DFT results

DFT-LDA gives the SrNiF$_{4}$ (010) surface (space group Cmc2$_{1}$, #36) (7.2 Å thick film) (remark: not the ground state) a CBM depth below vacuum of 5.05 eV.
r2SCAN meta-GGA predicts that the LaY$_{5}$Sb$_{6}$ (010) surface (space group C2/m, #12) (19.6 Å thick film) has a surface energy of 1.16 J/m².
SCAN+rVV10 predicts that P replacing C (next to 3 V and 3 Zr) in Zr$_{3}$VIn$_{2}$C$_{2}$ (space group P3m1, #156) (site fraction 1/8) has a degree of spin polarisation around E$_{F}$ of -1.37 % and a largest local magnetic moment (spin contribution) of 1.548 μ_B.
MS-B86bl predicts that the NbW$_{4}$Mo (11$\bar{2}$0) surface (space group P3m1, #156) (6.7 Å thick film) (remark: doubtful) has a density of states N(E) averaged over approximately E$_{F}$ ± 0.2 eV of 0.859 states/eV per atom.
DFT (PBEsol) gives the EuCuGa$_{3}$ (100) surface (space group I4mm, #107) (4.2 Å thick film) (remark: not the ground state) a degree of spin polarisation around E$_{F}$ of 35.27 % and a largest local magnetic moment (spin contribution) of 6.805 μ_B.
DFT (PBEsol) gives CrFe$_{4}$Ir$_{4}$ (space group I4/mmm, #139) (remark: doubtful) a bulk modulus of 195 GPa.
HSE06 hybrid DFT predicts that the Pd$_{3}$NiZn$_{2}$ (010) surface (space group Cmmm, #65) (6.3 Å thick film) (remark: doubtful: it includes the strain energy of another functional's geometry) has a surface energy of 1.29 J/m².
DFT (PBEsol) predicts that Cs$_{2}$KRbTe$_{4}$Se$_{2}$ (space group Cm, #8) has a mixing energy relative to Cs$_{2}$KRbTe$_{6}$ and Cs$_{2}$KRbSe$_{6}$ in the Cm structure of 49.07 meV per atom.
r²SCAN+D3(BJ) gives the MgY$_{2}$HfO$_{6}$ (010) surface (space group P2$_{1}$/c, #14) (8.5 Å thick film) a CBM depth below vacuum of 2.37 eV.
DFT-LDA gives a sheet of Cu2SnCl6 (space group R-3) (1 layer) a CBM depth below vacuum of 5.27 eV.
r2SCAN meta-GGA gives the ZrNb$_{3}$Al$_{2}$C$_{2}$ (11$\bar{2}$0) surface (space group P3m1, #156) (4.7 Å thick film) a density of states N(E) averaged over approximately E$_{F}$ ± 0.2 eV of 0.647 states/eV per atom.
rMS-RPBEl gives the CuTa$_{2}$O$_{6}$ (001) surface (space group P$\bar{1}$, #2) (11.9 Å thick film) (remark: not the ground state) an IP of 5.10 eV.
DFT (PBEsol) predicts that a neutral Zr vacancy in Zr$_{2}$Ir$_{2}$CoNiAl$_{2}$ (space group P$\bar{4}$m2, #115) (32 atoms/cell) (remark: doubtful) has a cell spin magnetic moment of 2.703 μ_B.
DFT (PBEsol) gives HfNb$_{3}$In$_{2}$ (space group P1, #1) (remark: doubtful: it relaxed to a cell whose proportions differ from the given one's by over 8%) a density of states N(E) averaged over approximately E$_{F}$ ± 0.4 eV of 0.772 states/eV per atom, a Voigt–Reuss–Hill shear modulus of 45.86 GPa, an isotropic Young's modulus in the Voigt–Reuss–Hill (VRH) scheme of 124.2 GPa, a maximum zone-centre phonon frequency ω$_{max}$ of the modelled cell of 223.5 cm-1, a mixing energy relative to Nb$_{2}$In and Hf$_{2}$In in the Cmcm structure of 20.41 meV per atom and a Poisson's ratio (Hill) of 0.354.
HSE06 hybrid DFT predicts that the CaSnF$_{6}$ (001) surface (space group Fm$\bar{3}$m, #225) (4.2 Å thick film) has a mean nearest-neighbour distance of 2.006 Å, a geometric slab thickness excluding atomic radii of 3.820 Å and a shortest interatomic distance of 1.910 Å.
HSE06 hybrid DFT gives La$_{3}$AgAu (space group Cmcm, #63) a bulk modulus of 32 GPa.
r²SCAN+rVV10 gives Hf$_{3}$Cr$_{2}$N$_{5}$ (space group I4/mmm, #139) a total magnetic moment per atom of 0.60 μB/atom.
DFT-LDA predicts that N replacing O (1-fold site) in Sn$_{3}$PO$_{4}$F$_{3}$ (space group P1, #1) (site fraction 1/12) has a cell spin magnetic moment of 1 μ_B and a largest local magnetic moment (spin contribution) of 0.452 μ_B.
PBEsol+D3(BJ) predicts that the K$_{2}$LiInAs$_{2}$ (110) surface (space group Cmce, #64) (14.8 Å thick film) has an IP of 3.33 eV.
PET-MAD-S 1.6 (machine-learned potential) predicts that a neutral Ag vacancy in AgF (space group P6$_{3}$/mmc, #194) (supercell size: 36 atoms, chemical potential limit: F-rich) has an E$_{f}$ of -1.66 eV.
DFT (PBEsol) predicts that ordered Ta$_{1.75}$Nb$_{1.25}$Cr (space group P$\bar{4}$3m, #215) has a ΔH$_{f}$ of 0.07 eV per atom.
HSE06 hybrid DFT gives a (10$\bar{1}$0) slab of Hf$_{2}$Mn$_{3}$Fe (with a thickness of about 12 Å, orientation given in the ordered crystal's own axes) (remark: doubtful) a work function Φ of 3.79 eV.
DFT-LDA predicts that the IrIn$_{2}$ (110) surface (space group Fm$\bar{3}$m, #225) (4.5 Å thick film) has a work function Φ of 4.53 eV.
vdW-DF2 gives Zr$_{3}$TiAu$_{4}$In$_{8}$ (space group I4/mmm, #139) (remark: doubtful: it includes the strain energy of another functional's geometry) a mixing energy relative to TiAuIn$_{2}$ and ZrAuIn$_{2}$ in the P4/mmm structure of 2.525 meV per atom.
HSE06 hybrid DFT predicts that La2Pd6In (space group P-3m1) (remark: doubtful) has a density of states N(E) averaged over approximately E$_{F}$ ± 0.2 eV of 0.281 states/eV per atom.
DFT (PBEsol) gives the scheelite-type LiScF$_{4}$ (001) surface (12.5 Å thick film) an IP of 9.25 eV.
HSE03 predicts that the RuRh$_{2}$Pt (100) surface (space group I$\bar{4}$m2, #119) (5.7 Å thick film) has a work function Φ of 5.06 eV.
DFT (PBEsol) gives a neutral Zn vacancy (site 1 of 2) in Sr2AuZn3 (space group Fmmm) (36-atom cell) a density of states N(E) averaged over approximately E$_{F}$ ± 0.4 eV of 0.607 states/eV per atom.
r2SCAN meta-GGA predicts that triclinic Ag2BeSiTe3Se (space group P1) has a mean atomic volume of 26.6 Å³ per atom.
GAM predicts that the Ca$_{5}$Ag (101) surface (space group P4/mmm, #123) (11.0 Å thick film) has a density of states N(E) averaged over approximately E$_{F}$ ± 0.2 eV of 1.265 states/eV per atom.
r²SCAN+rVV10 predicts that an orthorhombic BaNiO2(100) slab (space group Cmcm, No. 63) (11.3 Å film) has an IP of 2.89 eV.
r2SCAN meta-GGA predicts that HfCoAs (space group Pnma, #62) has a mean atomic volume of 14.6 Å³ per atom.